r²SCAN+rVV10 gives the band of the Si-O stretch of OH bonded to Si (mixed with the bend of OH bonded to Si; motion of the slab's own bonds; the higher in wavenumber of 2 such; one mode per cell) at the reacting site after the step H2O(g) → OH* + H* (at the two atoms of one dimer (bare Si and bare Ge)) on otherwise H-passivated Si(001)-(2×1) surface (2.4 nm² cell) (remark: the product may have lower forms) a mean length of the bonds involved in the stretch of 1.659 Å, a Cartesian interatomic force constant along the bond of 24.4 eV/Å² and a relative contribution of the named vibration to the band of 53 %.